{"compound": "TiVO4F·H2O", "space_group": "P1", "method": "HSE06", "calculated VBM–CBM gap [eV]": 3.07}
{"compound": "BeSnP2", "space_group": "I-42d", "method": "HSE06", "calculated VBM–CBM gap [eV]": 1.63}